Simulation summary

Crystal	Symmetry	System	Theory	Result	measured
CoSbSe	P2_13	carriers: both	HSE06	smallest HSE06 direct gap between the first and second conduction bands near the band edge (up to 5 eV) 0.00 eV; minimum effective mass of holes over all directions at the HSE06 level 0.36 m_e; largest principal hole effective mass (HSE06) 0.36 m_e; assured hole density-of-states effective mass (HSE06) 1.26 m_e; p-type Fermi surface complexity factor calculated with the HSE06 hybrid functional 6.5; assured Nv*K* for holes (HSE06) 6.5	-
SrCuO2	Cmcm	-	r2SCAN+U	D_calc 5.33 g cm⁻³; decomposition energy (negative if stable) -8 meV per atom	density = 5.32 g/cm³ (single crystal, X-ray density)
ordered KSn0.5Si1.5As3	C2/c	-	r²SCAN	bulk modulus B0 36 GPa	-
NaLa2BiSe2	P-3m1	-	rev-vdW-DF2	atomic volume 30.8 Å^3/atom	-
Mg2TiB6	P6/mmm	-	r²SCAN	atomic volume 9.2 Å^3/atom	-
CuFe4AlS8	F-43m	(110) surface	r²SCAN	specific surface energy 0.55 J/m²	-
Y7ZrW4N16	P-1	-	r²SCAN	maximum local magnetic moment 0.16 μB; μ_0M_s 0.00 T; energy advantage of parallel spin alignment over the best alternative arrangement -12.6 meV per magnetic atom	-
Lu3C2	P-3m1	(0001)-oriented surface	r2SCAN+D4	specific surface energy 0.69 J/m²	-
RbTlAl2O4	Pbca	temperature: 300	Boltzmann equation in r2SCAN	mode-averaged phonon linewidth normalized by frequency at 300 K with the r2SCAN meta-GGA 4.9 %; r2SCAN coherence fraction κC/(κP + κC) at 300 K 52 %	-
LuPd2Ag2	Cmmm	spin-orbit: if heavy	Ziman's formula (on r2SCAN's electron-phonon coupling, with PBEsol's spin-orbit correction)	d ln ρe-ph/dT at T = 300 K (r2SCAN, SOC-corrected where applicable) 0.349 % per K	-
BaBi2O4	R-3m	-	HSE06+D3	ΔHf -1.63 eV atom⁻¹	-
Zn2WMo2O8	Cmc2_1	-	HSE06	net spin moment 0.00 μB/atom	-